Calculated properties

Al₂O₃/GaN(0001) interface with a nearby oxygen vacancy (1.1 Å deep in a-Al₂O₃ on N-face GaN (0001̄), interface 2, 3 Al neighbours) was studied in hybrid DFT (HSE06) (remark: one site in one model; the defect moves or rebonds away from this site; this method missed its lab check), where its transition level above valence band of GaN (+1/0) equals 1.43 eV, its transition level below conduction band of GaN (+1/0) equals 1.78 eV, its transition level above valence band of amorphous Al2O3 (+1/0) equals 2.75 eV and its transition level below conduction band of amorphous Al2O3 (+1/0) equals 2.69 eV.